Computed values

| formula | space group | system | theory | remark | result |
|---|---|---|---|---|---|
| zirconium nitride | Fm-3m | stretched along [100] with all other stress components relaxed to a constant 2 GPa hydrostatic tension, stress and strain in excess of their hydrostatic values | RPBE | - | true tensile stress σ at ε = 1% 4.01 GPa; true tensile stress σ at ε = 2.5% 9.29 GPa; true tensile stress σ at ε = 5% 16.3 GPa; true tensile stress σ at ε = 7.5% 21.1 GPa |
| scandium trialuminide | Pm-3m | Cu3Au-type (L1_2), tensile loading in the [211] direction, zero transverse and shear stresses | r2SCAN meta-GGA | past the first instability in r2SCAN | true tensile stress σ at ε = 17.5% 14.7 GPa; true tensile stress σ at ε = 20% 15.4 GPa; true tensile stress σ at ε = 22.5% 15.7 GPa; true tensile stress σ at ε = 25% 15.5 GPa; true tensile stress σ at ε = 27.5% 14.8 GPa |
| palladium monosilicide | Pnma | MnP structure with b < a < c, under uniaxial tensile stress in the [100] direction | RPBE | past the first instability in r2SCAN | true tensile stress σ at ε = 15% 11.4 GPa; true tensile stress σ at ε = 17.5% 12.5 GPa; true tensile stress σ at ε = 20% 12.8 GPa; true tensile stress σ at ε = 20.6% 12.8 GPa; true tensile stress σ at ε = 21.2% 11.4 GPa; true tensile stress σ at ε = 22.5% 8.81 GPa |
| TiAl | P4/mmm | L10 structure, under a constant hydrostatic tension of 2 GPa, in tension along [001], other stresses relaxed, stress and strain counted from the hydrostatic state | RPBE | past the first instability in r2SCAN | true tensile stress σ at ε = 35% 24.3 GPa; true tensile stress σ at ε = 37.5% 24.2 GPa; true tensile stress σ at ε = 40% 23.9 GPa; true tensile stress σ at ε = 42.5% 23.4 GPa |